First-principles data

Crystal; Symmetry; Method; net spin moment [μ_B/atom]
Ba3NiO4; R-3c; HSE12s; 0.25